Simulation summary

1. (0001)-oriented rhombohedral Ni3S2 surface, 7.0 Å thick layer: DFT (PBEsol) work function 5.34 eV
2. SnSi5C6 (P3m1), N_C (site 6 of 6), 1 in every 24 substituted: SevenNet-0 (machine-learned potential) substitutional energy -2.66 eV
3. TlAlPAs (Pm): DFT (PBE) shortest interatomic distance d_min 2.383 Å
4. TaNbAsP (Imm2), (010) surface, 5.1 Å film: vdW-DF-cx electronic DOS in a window of about ±0.2 eV centered on the Fermi energy 0.973 states/eV per atom
5. LuScSi2O7 (C2), neutral O interstitial, 33-atom cell: PBE0 calculated largest gap near EF 7.523 eV, calculated energy gap between occupied and unoccupied states 7.523 eV
6. Ge15Si (Pm), neutral Vac_Ge (site 15 of 15), 32-atom supercell, Si-rich conditions: DFT (PBEsol) (remark: doubtful) E_form 2.10 eV
7. AlAs, (110) thin film, ~10 Å thick, outermost As replaced by Sb: BLYP+D3(BJ) electron affinity 3.82 eV
8. Ag11CuSn4 (Pmm2): PBE+D3 (remark: doubtful: it includes the strain energy of another functional's geometry) E_f -0.03 eV atom⁻¹